Computed values

formula; case; theory; remark; result
thermal ALD of Ru on Ru(0001) from Ru(PhEt)(chd), then HI, then H2; doses: 10 Pa for 2 s then 100 Pa for 10 s then 100 Pa for 10 s, with 5 s purges, PhEt: ethylbenzene, chd: 1,3-cyclohexadiene; a mean-field microkinetic model on rev-vdW-DF2 (worse than guessing on published processes); "this model missed its lab check; the model has no sink for the precursor's carbon, so any that stays limits growth; by-products leave only because the model's crowding weakens their binding; self-limited growth, with solid C favoured"; net Ru growth per cycle (400 °C) 0.39 atoms/nm²
RuSi thermal ALD (RuF₅/purge/SiH₂I₂/purge) on RuSi(110) (CsCl-type, Ru/Si-terminated); doses: 10 Pa for 2 s then 100 Pa for 10 s, with 5 s purges; a mean-field microkinetic model on optB88-vdW//rev-vdW-DF2 (worse than guessing on published processes); "this model missed its lab check; some by-products' volatility is assumed; saturation is unsure, as dense layers rebuild the surface; no growth of RuSi; that may be false, as this functional puts deposition too far uphill; the amount may depend on the film's assumed reach; a gap in growth may be false, as a full layer can jam in the model"; "net Ru growth per cycle (300 °C) 0.10 atoms/nm²; net Si growth per cycle (300 °C) 0.15 atoms/nm²"